Computed values

| compound | symmetry | functional | remark | magnetic moment [μ_B/atom] |
|---|---|---|---|---|
| MnTi₄ | P2₁3 | r2SCAN | - | 0.02 |
| Hg₂Cu₂SiSe₅ | P3̄m1 | r2SCAN+rVV10 | - | 0.00 |
| GeN | R3̄m | r2SCAN | - | 0.00 |
| FeTlTe₂ | I4̄m2 | r2SCAN+rVV10 | - | 0.00 |
| PtLa₂O₅ | C2/c | r2SCAN | - | 0.00 |
| CrTaTi | Imma | r2SCAN | - | 0.00 |
| PmPb₃NaO₅ | P6̄ | r2SCAN | 4f moments left out | 0.00 |
| CaC₂ | R3̄m | r2SCAN | - | 0.00 |
| AlMnBa₂N₃ | P1̄ | r2SCAN | - | 0.71 |
| MoScF₆ | Fm3̄m | r2SCAN | - | 0.00 |
| Ca4HfAs4 | Cc | r2SCAN | - | 0.00 |
| RuV2O6 | P-1 | r2SCAN+U | - | 0.22 |